DFT results

## InAlP₂ (No. 115), Sr dopant on an In site (Sr_In)
HSE06 results
remark: not checked against measurements
(0/-1) level relative to the valence band maximum: 0.39 eV
(0/-1) level's depth below the conduction band minimum: 1.88 eV